Calculated properties

We ran harmonic transition-state theory on optB88-vdW//rev-vdW-DF2 on the reaction Ru(C6H6)* → Ru* + C6H6* on Ru(10-11) (remark: the same calculation in rev-vdW-DF2 missed its lab check on barriers; an earlier saddle may be higher) and found that its log10 of the forward rate constant in s⁻¹ (200 °C) is 11.4, its log10 of the forward rate constant in s⁻¹ (300 °C) is 11.7, its log10 of the forward rate constant in s⁻¹ (400 °C) is 11.9 and its log10 of the backward rate constant in s⁻¹ (300 °C, per site at unit coverages) is 8.5.